Calculated properties

Compound; System; Theory; Remark; Arrhenius activation energy of molecular desorption (400 °C) [eV]; Log10 of the prefactor of molecular desorption in s⁻¹ (400 °C); Log10 of the rate constant of molecular desorption in s⁻¹ (250 °C); Log10 of the rate constant of molecular desorption in s⁻¹ (400 °C); Log10 of the rate constant of molecular desorption in s⁻¹ (550 °C)
amorphous SiO2 with 4.1×10¹⁴ OH/cm²; "MoF6 adsorbed on a full inhibitor layer of bis(dimethylamino)dimethylsilane (bound by SiMe2(NMe2)2 + H* → SiC4H12N* + C2H7N; 2.1 per nm²), less one molecule per cell,, slab cell with a surface area of 1.45 nm²"; transition-state theory on r²SCAN+rVV10; "not checked against measurements; its electronic state is in doubt; one patch of a glass that a learned potential made; the reference layer relaxed to a lower form; the slab has a lower form; with estimated vibrations"; 0.34; 15.3; 12.0; 12.7; 13.2